Simulation summary

chalcopyrite InAlAs2 (space group I-42d) by r2SCAN+rVV10 -> distance to the next valence band 0.00 eV
K2NdAcO4 (space group P2/m) by r2SCAN meta-GGA -> distance to the next valence band 0.10 eV
K$_{2}$BeSnF$_{6}$ (space group P1) by r2SCAN meta-GGA -> distance to the next valence band 1.82 eV
mercuric molybdate (space group C2/c) by r2SCAN meta-GGA -> distance to the next valence band 0.00 eV
LiBiO3 (space group Pccn) by r2SCAN meta-GGA -> distance to the next valence band 0.00 eV
ZnTiN2 (space group P3m1) by r2SCAN meta-GGA -> distance to the next valence band 0.00 eV
Cs$_{2}$RbH$_{3}$ (space group I4/mmm) by r2SCAN+rVV10 -> distance to the next valence band 0.07 eV
C$_{7}$H$_{6}$ClNO$_{5}$ (space group P$\bar{1}$) by r2SCAN+rVV10 -> distance to the next valence band 0.45 eV
KNaSiF6 (space group Pnma) by r2SCAN meta-GGA -> distance to the next valence band 0.00 eV
X1-erbium oxyorthosilicate by r2SCAN meta-GGA -> distance to the next valence band 0.00 eV
C6H8KN5O2 (space group C2/c) by r2SCAN+rVV10 -> distance to the next valence band 0.00 eV
Tl3Al2(PO4)3 (space group Pnma) by r2SCAN meta-GGA -> distance to the next valence band 0.00 eV
C21H30AuF6Sb (space group R3) by r2SCAN+rVV10 -> distance to the next valence band 0.00 eV
RaSr2Po3 (space group P-3m1) by r2SCAN+rVV10 -> distance to the next valence band 0.00 eV
Cs$_{3}$In$_{2}$F$_{9}$ (space group P$\bar{3}$m1) by r2SCAN meta-GGA -> distance to the next valence band 0.00 eV
trilithium tantalate (space group P2/c) by r2SCAN meta-GGA -> distance to the next valence band 0.00 eV